Computed values

When monoclinic Y$_2$MoO$_6$ is calculated with r2SCAN, the highest polar longitudinal frequency is 880 cm-1.
We ran r2SCAN on BaGa12O19 (P63mc) and found that its highest polar longitudinal frequency is 753 cm-1.
When Ba2SeS6 (P-1) is calculated with r²SCAN and r²SCAN+rVV10, the highest polar longitudinal frequency is 478 cm-1.
We ran r²SCAN and r²SCAN+rVV10 on ordered CdTe$_{0.2}$S$_{0.8}$ (I$\bar{4}$m2) and found that its highest polar longitudinal frequency is 287 cm-1.
We ran r²SCAN and HSE06 on Na$_2$RuO$_3$ (C2/c) and found that its highest polar longitudinal frequency is 662 cm-1.
We ran r2SCAN on LaCu$_2$ScO$_2$Se$_2$ (P4mm) and found that its highest polar longitudinal frequency is 566 cm-1.
We ran r²SCAN+U and HSE06 on V(PO$_4$)F (P$\bar{1}$) and found that its highest polar longitudinal frequency is 1241 cm-1.
When Zr$_2$Pt$_2$GaSb (I$\bar{4}$2d) is calculated with r2SCAN, the highest polar longitudinal frequency is 239 cm-1.
We ran r2SCAN on RbMg(CO$_3$)F (P$\bar{6}$2m) and found that its highest polar longitudinal frequency is 1582 cm-1.
We ran r²SCAN and r²SCAN+rVV10 on SnH$_5$C$_2$PO$_3$ (Cc) and found that its highest polar longitudinal frequency is 3101 cm-1.
When SrAu$_2$P$_4$ (Fddd) is calculated with r2SCAN, the highest polar longitudinal frequency is 420 cm-1.
We ran r²SCAN+U and HSE06 on Cr5(PO4)4 (P-1) and found that its highest polar longitudinal frequency is 1251 cm-1.
When La3FeInS7 (P63) is calculated with r²SCAN and HSE06, the highest polar longitudinal frequency is 371 cm-1.
When Fe$_2$Cr(PO$_4$)$_3$ (R$\bar{3}$c) is calculated with r²SCAN+U and HSE06, the highest polar longitudinal frequency is 1291 cm-1.
When the barium lutetium iron oxide BaLuFe4O7 (P21) is calculated with r²SCAN+U and HSE06, the highest polar longitudinal frequency is 650 cm-1.
When Ba$_2$LaSbO$_6$ (R$\bar{3}$) is calculated with r2SCAN, the highest polar longitudinal frequency is 680 cm-1.
We ran r2SCAN on Al$_2$WO$_6$ (P4$_2$/mnm) and found that its highest polar longitudinal frequency is 868 cm-1.
When double perovskite Eu$_2$HoTaO$_6$ is calculated with r²SCAN and HSE06, the highest polar longitudinal frequency is 676 cm-1.
When Si$_2$BP (I$\bar{4}$2d) is calculated with r2SCAN, the highest polar longitudinal frequency is 795 cm-1.
When Hf2Ni2InBi (I-42d) is calculated with r2SCAN, the highest polar longitudinal frequency is 240 cm-1.
We ran r²SCAN+U and HSE06 on CsVO(PO$_4$) (P2$_1$2$_1$2$_1$) and found that its highest polar longitudinal frequency is 1169 cm-1.
We ran r²SCAN and r²SCAN+rVV10 on Sr2SnSeS3 (Ama2) and found that its highest polar longitudinal frequency is 373 cm-1.
When LiV(PO4)F (P-1) is calculated with r²SCAN+U and HSE06, the highest polar longitudinal frequency is 1197 cm-1.
We ran r²SCAN and HSE06 on BaAg2RuF8 (P2/m) and found that its highest polar longitudinal frequency is 637 cm-1.
When Ba$_6$Mg$_{11}$F$_{34}$ (P$\bar{1}$) is calculated with r2SCAN, the highest polar longitudinal frequency is 586 cm-1.
When ZnGa$_2$S$_4$ (P$\bar{4}$2m) is calculated with r2SCAN, the highest polar longitudinal frequency is 392 cm-1.
When CuGa2O(SeO3)3 (Pmna) is calculated with r²SCAN and HSE06 (remark: has imaginary modes), the highest polar longitudinal frequency is 887 cm-1.
When Sr3Al2O6 (I4/mmm) is calculated with r2SCAN, the highest polar longitudinal frequency is 767 cm-1.
When SrMo(BO3)2 (R-3) is calculated with r²SCAN+U and HSE06, the highest polar longitudinal frequency is 1381 cm-1.
When LiCoF$_4$ (P2$_1$/c) is calculated with r²SCAN+U and HSE06, the highest polar longitudinal frequency is 683 cm-1.
When MgS$_2$ (Pa$\bar{3}$) is calculated with r2SCAN, the highest polar longitudinal frequency is 360 cm-1.
We ran r²SCAN and HSE06 on BaCaFeN$_2$ (C2/m) and found that its highest polar longitudinal frequency is 683 cm-1.